Computed values

When Cu<sub>4</sub>BaS<sub>4</sub> (P-3m1) is calculated with r2SCAN+rVV10, with independent particles, the film extinction coefficient at 365 nm is 1.02 and the film refractive index at 365 nm is 2.67.
We ran r2SCANh on chalcopyrite BeSiAs<sub>2</sub> (I-42d) and found that its calculated bandgap is 1.76 eV.